Calculated properties

| Compound | Symmetry | Functional | Remark | Result | measured |
|---|---|---|---|---|---|
| TlCuO | Cmcm | r²SCAN+rVV10 | - | theoretical smallest direct gap 0.47 eV | - |
| CsRa$_{2}$LuS$_{4}$ | Cmmm, no. 65 | r²SCAN+rVV10 | without LO-TO splitting | top zone-centre optical mode 261 cm⁻¹ | - |
| HgInPb | P3m1, no. 156 | linear response in PBEsol | - | electron-phonon coupling strength 1.47 | - |
| Na$_{4}$BaO$_{3}$ | R$\bar{3}$m, no. 166 | the Bethe-Salpeter equation (on r²SCAN's bands) | - | lowest singlet exciton binding energy from the Bethe–Salpeter equation 0.773 eV; energy of the first bright exciton relative to the lowest singlet exciton 0.000 meV; splitting between the lowest singlet and the first non-dark singlet 0.000 meV; total oscillator strength per unit volume of the lowest-energy bright exciton 1.59 per nm³; lowest bright exciton oscillator strength for optimally polarised light 2.4 per nm³; exciton singlet–triplet splitting 155.7 meV | - |
| Ho$_{9}$Ti$_{6}$TaO$_{28}$ | Cm, no. 8 | r2SCAN | - | volume per atom 12.1 A^3/atom | - |
| CaAl2Si2-type BaCd2As2 | P-3m1 | r²SCAN+rVV10 | - | hole effective mass in the heaviest direction 0.62 m0; vertical energy spacing from the valence band edge to the next band below 0.00 eV; minimum energy separation to the next conduction band for states near the CBM 0.07 eV; closest approach in energy of the top valence band to the next lower band around the VBM 0.00 eV; max(⟨m$_{e}$*⟩, ⟨m$_{h}$*⟩) 0.36 m0; contrast between electron and hole directions 4.8 | - |
| Sc$_{2}$InC | P6$_{3}$/mmc, no. 194 | r²SCAN+rVV10 | - | spectral bandwidth of optical hyperbolicity 0.34 eV; CIELAB chroma C*$_{ab}$ 9; CIE L* 75; colour coordinate a* 0.00; CIE b* 9; minimum ħω_p over polarizations 0.66 eV | - |
| LaRhZn$_{2}$Al$_{2}$ | Cmmm, no. 65 | r2SCAN | - | r2SCAN square-wire resistivity ρ (w = 8 nm, T = 300 K) 36.7 μΩ cm | - |
| BeAl7 | Fm-3m | r2SCAN | - | calculated density 2.72 g/cc; E$_{coh}$ per atom 3.53 eV atom⁻¹; DOS(E$_{F}$) 0.282 per eV per atom | - |
| KNaReH$_{9}$ | P$\bar{6}$2m, no. 189 | r²SCAN+rVV10 | - | volume per atom 10.1 A^3/atom | - |
| trisodium niobate (Na$_{3}$NbO$_{4}$) | C2, no. 5 | r²SCAN+rVV10 | - | calculated density 3.87 g/cc; energy relative to competing phases 34 meV/atom; E$_{coh}$ per atom 5.13 eV atom⁻¹ | Na3NbO4 (monoclinic, C2/m): density = 3.84 g/cm³ |
| TaI$_{2}$ClF$_{6}$ | P2$_{1}$2$_{1}$2, no. 18 | rev-vdW-DF2 | - | calculated density 3.88 g/cc; energy relative to competing phases 70 meV/atom | - |